Crystal & Symmetry & System & Method & Remark & Result \\
\hline
trigonal V$_{3}$WAl$_{2}$C$_{2}$(11-20) slab & P3m1 & thickness t = 4.4 Å & r²SCAN & - & mean nearest-neighbour distance 2.122 Å; slab thickness between the outermost nuclei 3.045 Å; smallest interatomic separation 1.915 Å \\
orthorhombic TiTaMo$_{2}$(1 1 0) slab & Cmcm & thickness t = 10.3 Å & rev-vdW-DF2 & - & D(E) averaged from about 0.2 eV below to about 0.2 eV above E$_{F}$ 1.187 states/eV per atom \\
monoclinic PtNi$_{2}$Ag$_{3}$O$_{6}$ & C2/m & - & r²SCAN+rVV10 & - & D(E) averaged from about 0.4 eV below to about 0.4 eV above E$_{F}$ 0.328 states/eV per atom; spin polarisation in the vicinity of the Fermi level 89.13 %; maximum atom-resolved spin moment 1.374 μ_B \\
rhombohedral Au$_{6}$In$_{5}$Bi & R32 & - & HSEsol & - & calculated bandgap energy 0.00 eV \\
LaAlGe & P-6m2 & neutral Al vacancy, 24-atom cell & rev-vdW-DF2 & - & D(E) averaged from about 0.4 eV below to about 0.4 eV above E$_{F}$ 0.411 states/eV per atom \\
trigonal RhCo & P3m1 & Ni dopant on a Co site (site 6 of 7), 4.76% Ni-doped & r²SCAN & - & D(E) averaged from about 0.4 eV below to about 0.4 eV above E$_{F}$ 1.032 states/eV per atom; spin polarisation in the vicinity of the Fermi level -25.85 %; total spin magnetic moment of the cell 47.87 μ_B; maximum atom-resolved spin moment 2.163 μ_B \\
monoclinic Ba$_{2}$OsHO$_{6}$ & Cm & K dopant on a Ba site, sublattice concentration 1/10 & WC & not the ground state; doubtful: the moment doesn't fit the electron count, so bands are partly filled on this k-mesh & total spin magnetic moment of the cell 3.849 μ_B; maximum atom-resolved spin moment 0.492 μ_B \\
orthorhombic Ba$_{3}$Ge$_{4}$ & Immm & - & PET-MAD-S 1.6 (machine-learned potential) & - & lowest ω$_{opt}$(Γ) (< 0 if imaginary) -38.73 1/cm \\
hexagonal SrCu$_{3}$Si$_{2}$(10-10) slab & P6$_{3}$/mmc & thickness t = 10.4 Å & HISS & doubtful: it includes the strain energy of another functional's geometry & surface formation energy 1.13 J/m² \\
tetragonal Sc$_{4}$PdIn$_{3}$ & P4/mmm & - & PET-OMAD-S (machine-learned potential) & - & shear modulus (VRH average) 33.97 GPa; Hill Young's modulus E$_{H}$ 88.69 GPa; elastic stiffness c11 113.0 GPa; elastic stiffness c12 46.73 GPa; elastic stiffness c13 68.07 GPa; elastic stiffness c33 92.44 GPa \\
monoclinic CaPtAl$_{4}$ & P2$_{1}$/m & In dopant on an Al site (4-fold site), sublattice concentration 1/16 & BLYP & doubtful: it includes the strain energy of another functional's geometry & substitutional energy 1.00 eV \\
tetragonal Zr$_{2}$MoGe$_{2}$ & P4/mbm & - & LAK & doubtful: it includes the strain energy of another functional's geometry & enthalpy of formation -0.69 eV atom⁻¹ \\
tetragonal Au$_{4}$In(1 0 0) slab & I4/m & thickness t = 9.9 Å & r²SCAN & - & D(E) averaged from about 0.2 eV below to about 0.2 eV above E$_{F}$ 0.286 states/eV per atom \\
hexagonal ZrMo$_{2}$N$_{3}$ & P6$_{3}$/mcm & - & PBEsol+DMFT & - & maximum dynamically screened moment of a d shell in the paramagnetic state 0.156 μ_B; largest instantaneous d-electron local moment 1.680 μ_B \\
tetragonal Mg$_{2}$NbRh$_{4}$In & P4/mmm & neutral In-on-Nb antisite defect, 32-site supercell & HSE & - & D(E) averaged from about 0.4 eV below to about 0.4 eV above E$_{F}$ 0.182 states/eV per atom \\
orthorhombic Cu$_{2}$HgSiS$_{2}$Se$_{2}$(1 1 0) slab & Fmm2 & thickness t = 8.3 Å & GGA-PBEsol & - & IP 5.53 eV \\
monoclinic Ga$_{2}$AlAsTe$_{3}$(0 1 0) slab & Cm & thickness t = 8.2 Å & HSE03 & - & IP 5.66 eV \\
orthorhombic SeS & P2$_{1}$2$_{1}$2$_{1}$ & P dopant on a S site (site 2 of 2), sublattice concentration 1/16 & vdW-DF-C09 & doubtful: it includes the strain energy of another functional's geometry & substitutional energy 0.84 eV \\
rhombohedral ordered Cd$_{0.2}$Zn$_{0.8}$Se$_{0.8}$Te$_{0.2}$ & R3m & - & r²SCAN+SOC & doubtful: it includes the strain energy of another functional's geometry & enthalpy of formation -0.72 eV atom⁻¹ \\
rhombohedral Li$_{4}$Pt$_{3}$Si & R32 & As dopant on a Si site, sublattice concentration 1/4 & GGA-PBEsol & - & D(E) averaged from about 0.4 eV below to about 0.4 eV above E$_{F}$ 0.260 states/eV per atom \\
V12Ge3As & Fm-3 & - & GGA-PBEsol & - & enthalpy of formation -0.42 eV atom⁻¹ \\
Ba2Pd3Ga4Sn & C222 & Zn substituting for Ga (site 1 of 3), 1 in 12 & r²SCAN & doubtful: a reported test of magnetic order or of stability may not show what is said of it & D(E) averaged from about 0.4 eV below to about 0.4 eV above E$_{F}$ 0.484 states/eV per atom \\
monoclinic Ga$_{2}$Te$_{3}$ & Cm & neutral Ga vacancy, supercell size: 35 atoms, chemical potential limit: Te-rich & r²SCAN & - & formation energy 0.73 eV \\
MnHgSe2 & R-3m & (11-20) surface, 8.4 Å film & HSE & - & calculated bandgap energy 0.00 eV \\